1. rhombohedral La2TeI2 (R-3m, #166), geometry optimized at the r²SCAN level: LAK + Boltzmann transport with a constant mean free path (remark: the same calculation in r2SCAN missed its lab check; without dispersion, so weakly bound layers or chains may lie too far apart; the mean Hall coefficient's sign depends on the scattering that is assumed; so anisotropic that a polycrystal's value can lie far from the mean; numerically unsure, as it hardly conducts in one direction) ordinary Hall coefficient R_0 at 295 K in a weak field parallel to a (negative for electron-like carriers) -20.7 ×10⁻¹⁰ m³/C, ordinary part of the weak-field Hall coefficient at 295 K for H//c (R_H < 0 if electron-like) -8.71 ×10⁻¹⁰ m³/C, low-field ordinary Hall constant at 295 K, averaged over field directions (positive if hole-like) -16.7 ×10⁻¹⁰ m³/C